- KRbCs2S2 [No. 115]: DFT (LDA) (remark: doubtful: it includes the strain energy of another functional's geometry) mixing energy relative to Rb3KS2 and Cs3KS2 in the P-4m2 structure 10.66 meV per atom